According to PW6B95-D3(BJ)//ωB97X-D3(BJ), the gas-phase abstraction Ru(CH3)Cp(CO)2 + O → Ru(CH2)Cp(CO)2 + OH (remark: the same calculation in ωB97M-V missed its lab check on activation energies; one step's saddle wasn't found in DFT) has an enthalpy change from the isolated reactants to the transition state of step 1 of 2 on the S = 1 surface at 298 K of -17.0 kJ mol⁻¹.
At the PW6B95-D3(BJ)//ωB97X-D3(BJ) level, gas-phase ligand exchange between ReF6 and AlCl3 to form ReClF5 and AlCl2F (remark: not checked against measurements; strong spin-orbit coupling is left out) shows a relative enthalpy of the transition state at 298 K, doublet path, step 2/2, versus separated reactants of -21.6 kJ mol⁻¹.
According to r2SCAN-D4//ωB97X-D3(BJ), the gas-phase ligand exchange WH2F4 + AlH3 → WH3F3 + AlH2F (remark: not checked against measurements; part of the path wasn't followed, so the barrier may be higher) has an enthalpy of the singlet transition state relative to the separated reactants at 298 K of -65.8 kJ mol⁻¹.
At the ωB97M-V//ωB97X-D3(BJ) level, gas-phase ligand exchange between RuH2Cl2 and SiH4 to form RuH3Cl and SiH3Cl (remark: not checked against measurements; DFT didn't confirm the whole path) shows a TS enthalpy at 298 K relative to separated reactants (singlet pathway, step 2 of 2) of 22.7 kJ mol⁻¹.
At the PBE0-D3(BJ)//ωB97X-D3(BJ) level, the gas-phase reaction Hf(CH3O)3Cp + SiH(OSiH3)3 → HfH(CH3O)2Cp + Si(OCH3)(OSiH3)3 (second reactant: a molecular model of a hydride; surface modeled: silica) (remark: not checked against measurements; DFT didn't confirm the whole path) shows a TS enthalpy at 298 K relative to separated reactants (singlet pathway, step 1 of 2) of -10.2 kJ mol⁻¹.
At the PBE0-D3(BJ)//ωB97X-D3(BJ) level, the vapor-phase conversion of Mo(CH2CHCHCH2)2 into MoH2(CH2CHCHCH2)2 via H2 oxidative addition (remark: the same calculation in ωB97M-V missed its lab check on activation energies; a lower saddle may exist) shows an enthalpy change from the isolated reactants to the transition state of step 2 of 2 on the S = 1 surface at 298 K of 9.5 kJ mol⁻¹.
At the ωB97M-V//ωB97X-D3(BJ) (ωB97X-V for some structures) level, the gas-phase ligand exchange MoO2(acac)2 + BH3 → MoH(O)2(acac) + BH2OC(CH3)(CHC(CH3)(O)) (acac: acetylacetonate) (remark: not checked against measurements) shows a TS enthalpy at 298 K relative to separated reactants (singlet pathway, step 1 of 2) of -20.1 kJ mol⁻¹.
According to PW6B95-D3(BJ)//ωB97X-D3(BJ), the gas-phase silylation IrCl(CO)3 + Si2Cl6 → Ir(SiCl3)(CO)3 + SiCl4 (remark: not checked against measurements) has a TS enthalpy at 298 K relative to separated reactants (singlet pathway, step 1 of 2) of 93.0 kJ mol⁻¹.
At the ωB97M-V//ωB97X-D3(BJ) level, gas-phase ligand exchange between Co(CH2CHCH2)(CO)3 and SiCl4 to form CoCl(CO)3 and SiCl3CH2CHCH2 (remark: not checked against measurements) shows an enthalpy change from the isolated reactants to the transition state of step 1 of 2 on the S = 1 surface at 298 K of 129.7 kJ mol⁻¹.
At the PBE0-D3(BJ)//ωB97X-D3(BJ) level, the gas-phase oxidative addition Rh(hfac)(CO) + CH4 → RhH(hfac)(CH3)(CO), hfac = 1,1,1,5,5,5-hexafluoropentane-2,4-dionate (hfac: hexafluoroacetylacetonate) (remark: the same calculation in ωB97M-V missed its lab check on activation energies) shows a TS enthalpy at 298 K relative to separated reactants (singlet pathway, step 2 of 2) of -34.0 kJ mol⁻¹.
At the PW6B95-D3(BJ)//ωB97X-D3(BJ) level, the gas-phase ligand exchange ReF6 + AlI3 → ReF5I + AlFI2 (remark: not checked against measurements; strong spin-orbit coupling is left out) shows a relative enthalpy of the transition state at 298 K, doublet path, step 1/2, versus separated reactants of -0.9 kJ mol⁻¹.